Calculated properties

We ran mBEEF on B2 CoFe [Pm$\bar{3}$m, #221] (remark: doubtful: it includes the strain energy of another functional's geometry) and found that its relative energy vs. the C2/m polymorph is -447.4 meV/atom.
We ran B3LYP on CdI2-type SiS$_{2}$ (remark: doubtful: it includes the strain energy of another functional's geometry) and found that its relative energy vs. the C2/m polymorph is -153.9 meV/atom.